DFT-r2SCAN gives Fe2Co (P4/mmm) a V/N of 11.5 A^3/atom.
r2SCAN+rVV10 predicts that bismuth arsenide (BiAs) (Pnma) (no spin) has a heat of formation of 0.00 eV per atom.
DFT-HSE06 predicts that LiCa₂Mn₂P₃ (P6₃/mmc) has a calculated smallest direct band-gap energy Eg,dir of 2.33 eV.
DFT-r2SCAN predicts that Fe7Al8 (C2221) has a total magnetic moment per atom of 1.07 μB per atom.
r2SCAN+rVV10 gives SnNbF₆ (C2/m) a total magnetic moment per atom of 0.00 μB per atom.
r2SCAN+U+rVV10 predicts that GeW₂O₇ (P1) has a heat of formation of -1.98 eV per atom.
DFT-r2SCAN predicts that CrRu₃Si₃ (Pnma) has a shear elastic modulus of 108 GPa and an elastic modulus (E) of 282 GPa.
r2SCAN+rVV10 predicts that Bi₄O₅S (P4/mmm) has a heat of formation of -0.99 eV per atom.
derived from the RPA on the spins' coupling (on r2SCAN+U's orbitals) predicts that Fe(BF₄)F (C2/c) has an abs(ΔE_RPA) between FM and the lowest-lying non-FM ordering of 13 meV per magnetic atom.
DFT-r2SCAN gives SrYAlTiO₆ (Pc) a K0 of 196 GPa.
r2SCAN+U+rVV10 predicts that PbTiO₂ (Pca2₁) has a heat of formation of -2.41 eV per atom.
derived from VASP (r2SCAN) and from the RPA on formation and cohesion (on r2SCAN's orbitals) gives CsCl-type ScPt a random-phase approximation energy of formation relative to the DFT value of 0.05 eV per atom.
DFT-r2SCAN gives InRhF₆ (R3̄) a heat of formation of -2.30 eV per atom.
DFT-HSE06 gives blossite (copper pyrovanadate) an average altermagnetic spin splitting (HSE06) of 0.017 eV.
DFT-HSE06 gives AgSbTeS (C2/m) a calculated smallest direct band-gap energy Eg,dir of 1.33 eV and a calculated SOC-corrected band gap of 1.21 eV.
r2SCAN+rVV10 predicts that Ag₅BiSeS₃ (P2₁) has a crystal density of 7.38 g/cm3, an energy relative to competing phases of 17 meV per atom and an E_coh of 3.22 eV per atom.
r2SCAN+rVV10 gives Ni₃P₂ (I4/mmm) (no spin) a heat of formation of -0.47 eV per atom.
DFT-r2SCAN gives a (0 0 1)-oriented Cu₄FeS₄ surface (I4̄2m) an E_surf of 0.39 J/m².
r2SCAN+rVV10 predicts that AgTaSb₂Te₆ (P3) has a crystal density of 7.23 g/cm3, an energy relative to competing phases of 59 meV per atom, an E_coh of 3.36 eV per atom and a density of states at the Fermi energy of 0.34 per eV per atom.
r2SCAN+rVV10 gives ZrWMoO₇ (Cm) (remark: the magnetic order is undecided) a total magnetic moment per atom of 0.06 μB per atom.
DFT-r2SCAN gives the (100) surface of Lu2Ta3ReRu8OsSn5 (Pmm2) an E_surf of 1.79 J/m².
DFT-r2SCAN predicts that Mn₂Co₄Ga (P2₁/m) has a site magnetic moment (max.) of 3.35 μ_B, a Js of 1.90 T, an absolute value of the spin polarization at EF of 49 % and an energy by which FM order is favored over the best competing order of 39.4 meV per magnetic atom.
DFT-r2SCAN gives ZnScMoS₄ (Imma) a V/N of 19.8 A^3/atom.
r2SCAN+rVV10 predicts that CuAu₂TiSe₄ (P2₁/m) has a crystal density of 8.19 g/cm3, an energy relative to competing phases of 194 meV per atom, an E_coh of 3.80 eV per atom and a density of states at the Fermi energy of 0.42 per eV per atom.